triclinic MgZn$_{7}$S$_{4}$Se$_{4}$ (P1, No. 1), Cu-on-Zn substitution (Cu$_\text{Zn}$) (site 2 of 7), substitution level 1/14
functional: HSE06
remark: doubtful
total spin magnetic moment of the cell: 1 μB